TaAl (space group P-6m2), (11-20) surface, 7.3 Å film; EAM (force field); γ_surf: 1.61 J m-2